First-principles data

crystal  case  theory  remark  nuclear quadrupole coupling constant C_Q of ¹⁷O [MHz]
non-crystalline InGaZnO4  O atom (bonded to 2 Ga and 1 Zn; 3.28 Å from the defect) at an O vacancy holding one H (charge -1; as H on metal; the missing O was bonded to 1 Ga and 2 Zn; nearest metals Ga at 1.8 Å, Zn at 2.1 Å, In at 2.5 Å, Zn at 3.0 Å and Zn at 3.4 Å)  LAK on r²SCAN geometries  such values missed their lab check; a learned potential made the glass; metals trap two of the electrons, and in HSE06 such forms are almost never as stable as charge +1; includes a lasting rearrangement of the glass  4.45